HSE06 hybrid DFT predicts that Bi substituting for Al (site 2 of 2) in D022 TiAl3 (I4/mmm) (1 in 27) has a D(E) averaged from about 0.4 eV below to about 0.4 eV above EF of 0.300 states/eV per atom.